Simulation summary

We ran r2SCAN on Li3Zn2Be2Al3S10 (P1) and found that its electron density-of-states effective mass is 0.45 m_e, its DOS effective mass m_d* for holes is 1.93 m_e, its smallest splitting between the lowest and next conduction bands near the conduction band minimum is 0.15 eV, its electron effective mass in the lightest direction is 0.29 m_e, its heaviest principal electron mass is 0.76 m_e and its magnitude of the exchange splitting of the conduction band edge is 0.00 eV.
We ran r2SCAN on BeSiN2 (Pmc21) and found that its electron density-of-states effective mass is 0.77 m_e, its DOS effective mass m_d* for holes is 3.07 m_e, its smallest splitting between the lowest and next conduction bands near the conduction band minimum is 1.99 eV, its electron effective mass in the lightest direction is 0.35 m_e, its heaviest principal electron mass is 0.60 m_e and its magnitude of the exchange splitting of the conduction band edge is 0.00 eV.
We ran r2SCAN on DyLuCu₂O₄ (P2/m, #10) and found that its electron density-of-states effective mass is 0.90 m_e, its DOS effective mass m_d* for holes is 14.15 m_e, its averaged hole mass from the r2SCAN meta-GGA is 2.93 m_e, its smallest splitting between the lowest and next conduction bands near the conduction band minimum is 0.25 eV, its electron effective mass in the lightest direction is 0.55 m_e and its heaviest principal electron mass is 0.91 m_e.
When Pb₁₇BiTi₆O₃₆ (Cm, #8) is calculated with r²SCAN+rVV10, without spin-orbit coupling, at 300 K, the electron density-of-states effective mass is 2.92 m_e and the DOS effective mass m_d* for holes is 5.01 m_e.